Calculated properties

C12H8Cl3NO2S [P-1, triclinic]
functional: r2SCAN+rVV10
distance to the next valence band: 0.00 eV

HgAs2O6 [P-31m, trigonal]
functional: r2SCAN meta-GGA
distance to the next valence band: 0.00 eV

Ga4SnTe7 [Pc]
functional: r2SCAN+rVV10
distance to the next valence band: 0.00 eV

Ag2PdBr2Cl2 [Cmce, orthorhombic]
functional: r2SCAN+rVV10
distance to the next valence band: 0.00 eV

C10H6CdN12 [I41/amd, tetragonal]
functional: r2SCAN+rVV10
distance to the next valence band: 0.00 eV

magnesium gallium aluminum sulfide MgGaAlS4 [I-4, tetragonal]
functional: r2SCAN meta-GGA
distance to the next valence band: 0.01 eV

CeAg3F7 [Cm]
functional: r2SCAN meta-GGA
distance to the next valence band: 0.02 eV

Sr3Ca3As4P2 [P-62m, hexagonal]
functional: r2SCAN+rVV10
distance to the next valence band: 0.00 eV

LiZr2(PO4)3 [R-3c]
functional: r2SCAN meta-GGA
distance to the next valence band: 0.00 eV

RbGeNbS5 [P-1, triclinic]
functional: r2SCAN+rVV10
distance to the next valence band: 0.01 eV

zinc beryllium sulfide ZnBeS2 [Cm, monoclinic]
functional: r2SCAN meta-GGA
distance to the next valence band: 0.01 eV

lead ruthenium oxide Pb2RuO5 [I4mm, tetragonal]
functional: r2SCAN+rVV10
distance to the next valence band: 1.27 eV

K3B6O10Br [R3m, rhombohedral]
functional: r2SCAN meta-GGA
distance to the next valence band: 0.05 eV

barium calcium tungsten oxide Ba2CaWO6 [C2/m, monoclinic]
functional: r2SCAN meta-GGA
distance to the next valence band: 0.00 eV

RbSnIO6 [P6322, hexagonal]
functional: r2SCAN meta-GGA
distance to the next valence band: 0.00 eV

BeGa2Te4 [I-4]
functional: r2SCAN+rVV10
distance to the next valence band: 0.00 eV

Cs2ScInI6 [Fm-3m]
functional: r2SCAN+rVV10
distance to the next valence band: 1.09 eV

Cs2HfBr4Cl2 [C2/m, monoclinic]
functional: r2SCAN+rVV10
distance to the next valence band: 0.10 eV

Th(AsO4)F [C2/m]
functional: r2SCAN meta-GGA
distance to the next valence band: 0.17 eV

alpha-Y2Si2O7
functional: r2SCAN meta-GGA
distance to the next valence band: 0.06 eV

KNa3H4 [I4/mmm]
functional: r2SCAN meta-GGA
distance to the next valence band: 0.24 eV

rubidium sodium thallium bromide Rb2NaTl3Br6 [C2/m, monoclinic]
functional: r2SCAN+rVV10
distance to the next valence band: 0.00 eV

potassium neodymium yttrium sulfide K2NdYS4 [P2/m, monoclinic]
functional: r2SCAN+rVV10
distance to the next valence band: 0.00 eV

CaScAlSiO6 [C2, monoclinic]
functional: r2SCAN meta-GGA
distance to the next valence band: 0.18 eV

C10H6BrNO2 [P-1, triclinic]
functional: r2SCAN+rVV10
distance to the next valence band: 0.23 eV

CsK3Au2H6 [P-3m1]
functional: r2SCAN meta-GGA
distance to the next valence band: 0.00 eV

rubidium lithium magnesium sulfide RbLiMgS2 [I-4m2, tetragonal]
functional: r2SCAN meta-GGA
distance to the next valence band: 0.21 eV

TeO2 [C2/c, monoclinic]
functional: r2SCAN+rVV10
distance to the next valence band: 1.23 eV

CsRbS2 [Pnma]
functional: r2SCAN+rVV10
distance to the next valence band: 0.00 eV

RbKTeSe4 [Cm, monoclinic]
functional: r2SCAN+rVV10
distance to the next valence band: 0.47 eV

copper gallium tungsten oxide CuGaW2O8 [C2/c, monoclinic]
functional: r2SCAN meta-GGA
distance to the next valence band: 0.00 eV

C18H18O2 [P-1, triclinic]
functional: r2SCAN+rVV10
distance to the next valence band: 0.02 eV